Simulation summary

PBEsol on rescaled r²SCAN geometries gives oxygen trapped by the niobium vacancy in NbC in #225 (O coordination: 5 Nb, host C off-site, includes vacancy creation, reference states: gaseous O2 for O, pure element for removed Nb) (remark: not checked against measurements; the defect's cell may have distorted, which slightly raises its energy) a solution energy E_sol excluding zero-point energy of 2.37 eV and a ΔE_sol (with r2SCAN ZPE correction) of 2.38 eV.